First-principles data

| crystal | symmetry | method | D_calc [g/cm3] | average nearest-neighbor distance [Å] | a-axis lattice constant [Å] | b [Å] | lattice parameter c [Å] | conventional unit cell angle β [°] |
|---|---|---|---|---|---|---|---|---|
| Cd3Te2Se | Cm | r2SCAN | 5.621 | 2.734 | 16.80 | 4.539 | 10.80 | 105.6 |